* orthorhombic LaBiS3(100) slab (space group Pnma, no. 62): r²SCAN+rVV10 γ_surf 0.46 J/m²
* alpha-nickel molybdate: r2SCAN mass per unit volume 4.99 g/cc, decomposition energy (negative if stable) -69 meV atom⁻¹, cohesive energy (E_coh) 5.45 eV per atom
* rhombohedral LuZrN2(10-14) slab (space group R-3m, no. 166): r2SCAN (remark: on (10−14), with the saddle 0.66 eV below the gas) r2SCAN H2O(g) dissociative chemisorption barrier 0.00 eV
* LaNdTe3 (space group Pnma): r²SCAN+rVV10 elastic shear modulus 28 GPa, modulus of elasticity 72 GPa